Calculated properties

layered hexagonal (held flat) ZnO with Cd on 25% of the cation sites, clamped to the wurtzite phase's (0001) plane at +1% biaxial strain, one quasi-random Zn36Cd12O48 cell | r2SCAN+rVV10 | mean net Bader charge of Zn 1.30 e | mean net Bader charge of Cd 1.23 e | mean net Bader charge of O -1.28 e
ZrSiO4 in I41/amd, interstitial Al, in the growth that favours it most, with chemical potentials relative to the elements of -1.3 eV for Al | r2SCAN with HSE06 band edges (remark: a lower state may be missing; not checked against measurements) | formation energy in the +2 charge state with the Fermi level at the valence band maximum -3.44 eV | formation energy in the +1 charge state with the Fermi level at the valence band maximum 1.06 eV | formation energy in the 0 charge state with the Fermi level at the valence band maximum 6.64 eV
AbC/CbA-stacked PtSSe over SnS2 (S, Pt and Se planes from the bottom up), anion positions in capital letters, lowest plane first, strained to remove the lattice mismatch | HSE06-D3(BJ) on r2SCAN+rVV10 geometries (remark: not checked against measurements) | potential step (top vacuum minus bottom vacuum) 730.7 mV
bare (0001) surface of α-Al2O3, surface O atom (bonded to 3 Al, and to Si of the adsorbate; 0.2 Å below the adsorbate-free surface's top heavy atom) beside the adsorbed product of the step SiCl3* → SiCl2* + Cl* (earlier: Si2Cl6 dissociates at its bond to SiCl3; SiCl3 = trichlorosilyl), surface coverage 0.73 nm⁻² | PBEsol ΔSCF on r2SCAN+rVV10 geometries (remark: its lab check passed, but had no case like this; the product may have lower forms) | O 1s binding energy (referenced to the vacuum level of the adsorbate-free surface, calibrated to one measured line) 537.58 eV | O 1s core-level shift with respect to the substrate line 2.12 eV